DFT results

Pb4S3Se in P2/m, neutral sulfur vacancy defect (site 2 of 3), 32-atom cell, from the pure elements / r2SCAN+rVV10 / formation energy 2.67 eV
Sc8Ta in I4/mmm, neutral interstitial scandium, 27-atom cell, Ta-rich / rev-vdW-DF2 (remark: doubtful: it includes the strain energy of another functional's geometry) / formation energy 2.03 eV
Hg5O4Br2 in Ibam, neutral Br-on-Hg antisite (site 3 of 3), 44-atom cell, from the pure elements / BLYP+D3(BJ) (remark: doubtful: it includes the strain energy of another functional's geometry) / formation energy 1.31 eV
La2Pt4NiGa3 in P-4m2, neutral Ni-on-Pt antisite (site 3 of 3), 30-atom cell, from the pure elements / optPBE-vdW (remark: doubtful: it includes the strain energy of another functional's geometry) / formation energy 0.81 eV
BaFeNiP2 in C2, neutral barium vacancy defect, 30-atom cell, from the pure elements / GAM (remark: doubtful: it includes the strain energy of another functional's geometry) / formation energy 1.51 eV
ZnPbTi4N2 in P-6m2, neutral N vacancy, 32-atom cell, from the pure elements / DFT (r2SCAN) (remark: doubtful: it includes the strain energy of another functional's geometry) / formation energy 4.60 eV
Ti3C2O in C2/m, neutral titanium vacancy defect (site 2 of 2), 36-atom cell, from the pure elements / DFT (r2SCAN) / formation energy 4.84 eV
La8AuZn2 in P-1, neutral zinc vacancy defect, 33-atom cell, from the pure elements / DFT (r2SCAN) / formation energy 1.22 eV
WMo3C4 in Pmn21, neutral molybdenum-on-tungsten antisite defect, 32-atom cell, from the pure elements / PET-OMat-S (machine-learned potential) / formation energy -0.06 eV
AgCo2GaF8 in Cmmm, neutral interstitial hydrogen, 24-atom cell, from the pure elements / DFT (r2SCAN) (remark: not the ground state) / formation energy 0.56 eV
ZrCrAlC in P-6m2, neutral aluminum vacancy defect (18-fold site), 32-atom cell, from the pure elements / hybrid DFT (HSE06) (remark: doubtful: it includes the strain energy of another functional's geometry) / formation energy 1.76 eV
LiSn2BiSe4 in P2/m, neutral lithium-on-bismuth antisite defect, 32-atom cell, from the pure elements / PBEsol+SOC (remark: doubtful: it includes the strain energy of another functional's geometry) / formation energy -0.82 eV
Ba4AgZn3 in Pmm2, neutral Ag vacancy, 32-atom cell, from the pure elements / PET-OMat-S (machine-learned potential) / formation energy 0.87 eV
Ga3P2As in C222, neutral gallium-on-phosphorus antisite defect (site 3 of 3), 24-atom cell, from the pure elements / DFT (LDA) (remark: doubtful: it includes the strain energy of another functional's geometry) / formation energy 1.95 eV
Ca2Mg3Zn in P63/mmc, neutral Mg vacancy, 36-atom cell, from the pure elements / DFT (PBEsol) / formation energy 1.05 eV
Ag12CuIn3 in P4/mmm, neutral silver vacancy defect (site 2 of 5), 32-atom cell, from the pure elements / hybrid DFT (HSE06) (remark: doubtful: it includes the strain energy of another functional's geometry) / formation energy 0.66 eV
Mg4PtCu in I422, neutral Pt-on-Cu antisite, 48-atom cell, from the pure elements / vdW-DF3-opt2 (remark: doubtful: it includes the strain energy of another functional's geometry) / formation energy -1.61 eV
Mg4NbPd5 in P4/mmm, neutral palladium vacancy defect (site 2 of 3), 40-atom cell, from the pure elements / DFT (LDA) (remark: doubtful: it includes the strain energy of another functional's geometry) / formation energy 2.56 eV
MgRh6SiAs3 in P-6m2, neutral arsenic vacancy defect, 33-atom cell, from the pure elements / r2SCAN+SOC (remark: doubtful: it includes the strain energy of another functional's geometry) / formation energy 2.43 eV
Sn3Si4 in C2/m, neutral tin-on-silicon antisite defect (site 4 of 4), 42-atom cell, Si-rich / DFT (PBEsol) / formation energy -0.75 eV
HfMoSb4 in Cm, neutral antimony vacancy defect (next to 1 Hf, 2 Mo and 3 Sb), 48-atom cell, from the pure elements / PET-OMat-S (machine-learned potential) / formation energy 1.59 eV
Cd3Hg3Zn2Se8 in Cmm2, neutral mercury vacancy defect (site 1 of 2), 32-atom cell, from the pure elements / PET-OMat-S (machine-learned potential) / formation energy 1.95 eV
CaAuZn2Ge in I4mm, neutral calcium-on-gold antisite defect, 25-atom cell, from the pure elements / hybrid DFT (HSE06) (remark: doubtful: it includes the strain energy of another functional's geometry) / formation energy 2.33 eV
Hf3Zr5N8 in P-1, neutral nitrogen vacancy defect (site 2 of 4), 32-atom cell, from the pure elements / DFT (PBEsol) / formation energy 3.39 eV
Mg7In2Ga in P3m1, neutral Ga vacancy, 70-atom cell, from the pure elements / AM05 (remark: doubtful: it includes the strain energy of another functional's geometry) / formation energy 1.01 eV
Ti2Se3 in P21/m, neutral interstitial titanium, 30-atom cell, Se-rich / DFT (r2SCAN) / formation energy 2.61 eV
Cs2SiH6 in P-3m1, neutral Cs interstitial, 54-atom cell, from the pure elements / DFT (LDA) (remark: doubtful: it includes the strain energy of another functional's geometry) / formation energy 2.37 eV
MgRh2BiO6 in R3, neutral O vacancy (3-fold site), 40-atom cell, from the pure elements / hybrid DFT (HSE06) (remark: doubtful: it includes the strain energy of another functional's geometry) / formation energy 2.92 eV
TlCuMnSe2 in I-4m2, neutral Cu vacancy, 25-atom cell, from the pure elements / PET-OMat-S (machine-learned potential) (remark: not the ground state) / formation energy -0.10 eV
W2Ir9Pt in P4/mmm, neutral tungsten vacancy defect, 48-atom cell, from the pure elements / PET-MAD-S 1.6 (machine-learned potential) / formation energy 3.26 eV
SrGe2I6, neutral iodine vacancy defect (next to 1 Ge and 2 Sr) in a sheet, 27-atom cell, from the pure elements / DFT (PBEsol) / formation energy 2.93 eV
Hf5ZnSb3 in P63/mcm, neutral Hf vacancy (7-fold site), 36-atom cell, from the pure elements / DFT (PBEsol) / formation energy 1.57 eV